First-principles data

BaAgAlF₆ (P312) | PBEsol | elastic stiffness coefficient c33 57.51 GPa | elastic stiffness coefficient c44 25.85 GPa | median optical excitation energy 12.90 eV | Poisson's ratio (Hill) 0.381 | v_L (polycrystal) 4.178 km s⁻¹ | S-wave velocity of the polycrystalline material 1.831 km s⁻¹